First-principles data

r2SCAN meta-GGA run on ZrPSe (P4/nmm, #129) finished: mean atomic volume = 20 Å³/atom